DFT results

SnZnHfMg [Pmmm, No. 47] by DFT (r2SCAN) (remark: metallic, and in good metals electrons carry most of the heat) → Pugh ratio (K/G) 1.60, P-wave velocity VP 4.41 km/s, speed of sound (transverse waves) 2.58 km/s, average sound velocity 2.86 km/s, ΘD 317 K, theoretical minimum κL 0.74 W/m-K
CaYB2O6 [R-3, No. 148] by DFT (r2SCAN) (remark: metallic, and in good metals electrons carry most of the heat) → Pugh ratio (K/G) 2.55, P-wave velocity VP 6.83 km/s, speed of sound (transverse waves) 3.47 km/s, average sound velocity 3.89 km/s, ΘD 501 K, theoretical minimum κL 1.4 W/m-K